Calculated properties

N at 7.9 atoms per nm² sandwiched by CsCl-type RuAl(110) on either side, bottom-up layer sequence, 0° between close-packed rows by LAK + Landauer transport (remark: the same calculation in r2SCAN missed its lab check on sharp joins of pure metals; an idealized interface; a lower structure may exist) -> RA 1.78 fΩ m², mean electron reflectivity 70.6 %, conductance per area from the Landauer formula 0.3979 ×10¹⁵ S/m²
one Ti atom on free-standing pristine monolayer 1H-WS2 by HSE06+rVV10 on r2SCAN+rVV10 geometries (remark: not checked against measurements; a trap on the path costs more to leave; assumes that the spin changes freely) -> ΔE‡ for passage through the sheet, relative to the landing site 2.72 eV
surface reaction Al(C₂H₅)I* → Al(C₂H₅)* + I* on the Al-terminated γ-TiAl(110) surface by harmonic transition-state theory on rev-vdW-DF2 (remark: this method missed its lab check on barriers) -> log10 of the forward rate constant in s⁻¹ at 200 °C 12.0, log10 of the forward rate constant in s⁻¹ at 300 °C 12.0, log10 of the forward rate constant in s⁻¹ at 400 °C 12.1, log10 of the reverse rate constant in s⁻¹ at 300 °C, per site at unit coverages 12.0
F-43m InP containing 7.3×10²⁰ cm⁻³ of Te_P defects (3.7% of P sites), neutral dopants in a periodic supercell, lattice constants fixed at the undoped r2SCAN+rVV10 values, without SOC by r2SCAN (remark: the same calculation in HSE06 missed its lab check) -> calculated E_g(doped) − E_g(undoped), taken between host-like band edges 0.017 eV
hydroxylated monoclinic ZrO2(-111), with 4.5 bridging OH per nm², MoCl5 adsorbed on a full inhibitor layer of butylphosphonic acid (bound by BuPO3H2 + OH* → PC4H10O3* + H2O; 4.5 per nm²), less one molecule per cell,, 1.33 nm² cell by transition-state theory on optB88-vdW//r2SCAN+rVV10 (remark: not checked against measurements; the reference layer relaxed to a lower form; with estimated vibrations) -> Arrhenius activation energy E_a,des for desorption of the intact molecule, T = 400 °C 0.77 eV, log10 of the first-order rate constant for molecular desorption in s⁻¹ at 250 °C 9.1, log10 of the first-order rate constant for molecular desorption in s⁻¹ at 400 °C 10.8, log10 of the first-order rate constant for molecular desorption in s⁻¹ at 550 °C 11.8
surface decomposition of SiHI* to SiH* + I* on the Si termination of CoSi₂(111) by r2SCAN+rVV10//rev-vdW-DF2 (remark: not checked against measurements) -> ΔE of reaction with adsorbates at infinite separation -0.60 eV
Al (space group Fm3̄m), Ni_Al at the (111) intrinsic stacking fault by r2SCAN (VASP) -> defect relaxation volume away from the fault, in the bulk-like region -8.7 Å3
atomic Br adsorbed on Si/Ti-terminated C54-TiSi2(131) (axes a < b < c) by r2SCAN+rVV10//rev-vdW-DF2 (remark: the same calculation in rev-vdW-DF2 missed its lab check on binding energies) -> harmonic-oscillator adsorption free energy at 10 Pa, 200 °C -2.88 eV, harmonic-oscillator adsorption free energy at 10 Pa, 300 °C -2.68 eV, harmonic-oscillator adsorption free energy at 10 Pa, 400 °C -2.48 eV
reaction Rh(acac)(CO)2* → Rh(CH3C(O)CHC(CH2)O)(CO)2* + H* on Rh(111) precovered with 10.2 O per nm², 1.57 nm² cell, acac: acetylacetonate by rev-vdW-DF2 (remark: this method missed its lab check on clean surfaces' barriers; it binds differently on the clean surface) -> E_TS(covered) − E_TS(clean), both relative to the gas phase 3.36 eV
β-Si3N4(0001) with 6.0 OH and 6.0 NH per nm², reaction OH* + EtOH → OEt* + H2O (EtOH = ethanol), 1.50 nm² cell by r2SCAN+rVV10 (remark: the slab has a lower form) -> d_TS(H–O) of the bond formed in the reaction 1.24 Å, d_TS(Si–O) of the bond formed in the reaction 1.95 Å, O–H separation at the saddle point for the bond that breaks 1.15 Å, Si–O separation at the saddle point for the bond that breaks 1.91 Å, lower bound on the imaginary frequency of the transition state 712 cm^-1, ZPE contribution to the energy of the transition state measured from the separated reactants -0.05 eV
gaseous Y(OMe), name: methoxoyttrium by ωB97M-V without VV10//ωB97X-D3(BJ) (remark: not checked against measurements) -> mean static electronic polarisability 22.1 Å3
Si-O bond-breaking step in the wet etch of Si(OSiH₃)₂(CH₃)-OSiH₃ (low-k organosilicate glass cluster model) by aqueous HF with H₃PO₄, associative mechanism, 3 additional explicit waters, preformed etchant complex at 1 mol/L by ωB97M-V/SMD//B3LYP-D4 (remark: this method missed its lab check; the change with temperature is unreliable) -> Gibbs free energy of activation ΔG‡ at 80 °C for the greatest climb from the reactants or any previously reached minimum 85.8 kJ mol⁻¹, log₁₀(k_TST/s⁻¹) per bond (80 °C, [preassociated etchant] = 1 M) 0.2, Gibbs free energy of activation ΔG‡ at 160 °C for the greatest climb from the reactants or any previously reached minimum 102.3 kJ mol⁻¹, log₁₀(k_TST/s⁻¹) per bond (160 °C, [preassociated etchant] = 1 M) 0.6